W [Im-3m], free-standing 0.67 nm thick (110) film, 3 atomic layers, with 7 H atoms/nm² adsorbed in an ordered layer on the top face
functional: DFT-r2SCAN
remark: this method missed its lab check on elements' work functions
work function (mean of the top and bottom faces): 4.78 eV